{"compound": "As4 Ge2 Sn1", "space_group": "P-42m, no. 111", "system": "germanium-site gallium, 1 in every 8 substituted", "method": "DFT-r2SCAN", "lattice parameter a [angstrom]": 5.524, "c-axis lattice parameter [angstrom]": 5.718, "⟨dNN⟩ (dopant site, 4-fold coordination) [angstrom]": 2.494, "ΔV_atom/V_atom [%]": -0.309}
{"compound": "Cl2 H4 O2 V1", "space_group": "C2/m, no. 12", "method": "DFT-r2SCAN", "remark": "not the ground state", "maximum spin magnetic moment on a single atom [Bohr magnetons]": 2.407}